Computed values

Within r²SCAN+rVV10, ordered Sr0.75Ca0.25Po in Cmmm is found to have an electron effective mass for density of states calculations of 0.82 m_0, a N_c at 300 K of 1.9e+19 cm⁻³, an energy separation to the next conduction band of 0.01 eV, a hole mass of 0.58 m_0, a m_h* (DOS) of 1.1 m_0 and an effective density of states at the valence band edge at 300 K of 2.7e+19 cm⁻³.

Within r²SCAN+U, RbFeCl3·2H2O in Pcca is found to have an electron effective mass for density of states calculations of 16 m_0, a N_c at 300 K of 1.7e+21 cm⁻³, an energy separation to the next conduction band of the same spin of 0.00 eV, a hole mass of 35 m_0, a m_h* (DOS) of 19 m_0 and an effective density of states at the valence band edge at 300 K of 2.1e+21 cm⁻³.

Na6CdO4 in P42/nmc was studied in r²SCAN, where its electron effective mass for density of states calculations equals 0.35 m_0, its N_c at 300 K equals 5.2e+18 cm⁻³, its energy separation to the next conduction band equals 2.38 eV, its hole mass equals 10 m_0, its m_h* (DOS) equals 21 m_0 and its effective density of states at the valence band edge at 300 K equals 2.4e+21 cm⁻³.

Within r²SCAN+U, CaNi(SeO4)2 in R-3 is found to have an electron effective mass for density of states calculations of 0.32 m_0, a N_c at 300 K of 4.6e+18 cm⁻³, an energy separation to the next conduction band of the same spin of 0.72 eV, an energy offset to the CBM of the other spin channel of 0.07 eV, a hole mass of 4.1 m_0 and a m_h* (DOS) of 6.0 m_0.